According to r2SCAN+D3(BJ), VSn₂TaTe₇Se [Pm, no. 6] has an atomic volume of 29.1 Å^3/atom.
At the r2SCAN level, a neutral La-on-Rh antisite in LaRh2Zn3 [P6/mmm] (36-atom cell, from the pure elements) shows a ΔEf of 2.26 eV.
According to HSE03, Au substituting for Cu (4-fold site) in Ca2Cu3NiAs4 [P-4m2] (1 in 12) has a mean density of states in a window of roughly ±0.4 eV centred on EF of 0.335 states/eV per atom.
At the MACE-MPA-0 (machine-learned potential) level, Y₈C₃N [R3̄m, no. 166] shows a heat of formation of -0.54 eV/atom.